DFT-r2SCAN predicts that O3-sodium titanium disulfide has a B0 of 64 GPa. r²SCAN+rVV10 predicts that Na2NiF4 (space group Cm) has a crystal density of 3.41 g/cm^3, an energy relative to the most stable decomposition products of 62 meV/atom and an E_coh of 4.18 eV per atom. r²SCAN+rVV10 gives As2O3 (space group Fdd2) a crystal density of 3.93 g/cm^3, an energy relative to the most stable decomposition products of 21 meV/atom and an E_coh of 4.21 eV per atom. Experiment gives As2O3 (arsenolite, Fd-3m) a density of 3.86 g/cm³ (298 K). Experiment gives As2O3 (arsenolite, Fd-3m) a cohesive energy of 4.1007 eV per atom (0 K). r²SCAN+U gives Mn3CrO8 (space group P1) a crystal density of 4.19 g/cm^3 and an energy relative to the most stable decomposition products of 34 meV/atom. DFT-r2SCAN predicts that BaSrCu4O8 (space group Cmmm) has a volume per atom of 14.7 Å^3/atom. DFT-PBEsol predicts that LiEuF3 (space group R-3c) has a f-electron excitation energy to the unoccupied bands in the Hubbard-I approximation of 3.4 eV. DFT-HSE06 predicts that CaCuP (space group P6_3/mmc) has a ΔEf of -0.94 eV per atom. r²SCAN+rVV10 gives CoRhI6 (space group R3) a volume per atom of 31.7 Å^3/atom. DFT-HSE06 gives LiMg4GaO6 (space group C2/m) a volume per atom of 9.1 Å^3/atom. r²SCAN+rVV10 predicts that RbLiSc2S4 (space group R-3m) has a calculated electronic band gap of 1.95 eV. DFT-PBE predicts that β-elemental tin has a ΔEf of 0.04 eV per atom. Experimentally, Sn (α, cubic, Fd-3m) has a formation enthalpy of -2 kJ/mol (relative to β-Sn). DFT-r2SCAN gives CsHfTaO5 (space group C2/m) a crystal density of 7.13 g/cm^3, an energy relative to the most stable decomposition products of 19 meV/atom and an E_coh of 6.83 eV per atom.